Computed values

According to r²SCAN, Hf1 Mg2 N4 Zr1 in #10 (under biaxial strain of +3.6% in the (010) plane) has a lattice parameter along the a axis of 5.630 angstrom, a lattice constant b of 3.157 angstrom, a unit-cell edge length c of 5.729 angstrom, a calculated density of 6.490 g/cm³, an average nearest-neighbour interatomic distance of 2.248 angstrom and a minimum distance from Zr to its nearest neighbors of 2.232 angstrom.
At the MACE-MPA-0 (machine-learned potential) level, Fe1 Ni1 Pd7 in #42 shows a VRH shear modulus G of 62.71 GPa, a Young's modulus (Voigt–Reuss–Hill average) of 167.0 GPa, a maximum zone-centre vibrational frequency of the computational cell of 209.6 cm^-1, a ΔH<sub>mix</sub> relative to Fe<sub>2</sub>Pd<sub>7</sub> (Fmmm) and Ni<sub>2</sub>Pd<sub>7</sub> (Fmmm) of -12.46 meV atom⁻¹, an isotropic Poisson ratio (VRH) of 0.332 and an aggregate compressional wave velocity V<sub>P</sub> of 4.793 km/s.
According to N12-SX, Cl1 O2 Rb1 in #63 (under biaxial strain of -0.5% in the (001) plane) has a calculated E<sub>g</sub>^dir of 4.855 eV.
At the GGA-PBEsol level, Al1 In1 Mg1 Se4 in #82 shows an effective mass of electrons of 0.19 m_0.